Calculated properties

harmonic transition-state theory on optB88-vdW//rev-vdW-DF2 run on reaction HI* → H* + I* on Rh(111) precovered with 1.9 (Cp) per nm², A = 1.57 nm² (remark: the same calculation in rev-vdW-DF2 missed its lab check on clean surfaces' barriers; the saddle is mainly another motion than the bond's breaking) finished: log10(kf/s⁻¹) at 200 °C = 12.2, log10(kf/s⁻¹) at 300 °C = 12.3, log10(kf/s⁻¹) at 400 °C = 12.4, log10 of the reverse rate constant in s⁻¹ at 300 °C, per site at unit coverages = -4.1
harmonic transition-state theory on r²SCAN+rVV10//rev-vdW-DF2 run on the reaction H2O* → OH* + H* on Ru(0001) precovered with 2.9 CH2CHCH2 per nm², 1.02 nm² cell (remark: the same calculation in rev-vdW-DF2 missed its lab check on clean surfaces' barriers) finished: log10(kf/s⁻¹) at 200 °C = 7.8, log10(kf/s⁻¹) at 300 °C = 8.6, log10(kf/s⁻¹) at 400 °C = 9.2, log10 of the reverse rate constant in s⁻¹ at 300 °C, per site at unit coverages = 2.3
harmonic transition-state theory on r²SCAN+rVV10//rev-vdW-DF2 run on reaction Ir(CH2CHCHCH2)(Cp)* + H* → Ir(CH2CHCHCH2)* + CpH* on Ir(100) (remark: the same calculation in rev-vdW-DF2 missed its lab check on barriers; the path may rise further; only an estimate, as no saddle converged) finished: log10 k_fwd (s⁻¹ per site, unit coverages) at 200 °C = 3.6, log10 k_fwd (s⁻¹ per site, unit coverages) at 300 °C = 5.2, log10 k_fwd (s⁻¹ per site, unit coverages) at 400 °C = 6.2, log10 of the reverse rate constant in s⁻¹ at 300 °C, per site at unit coverages = -25.7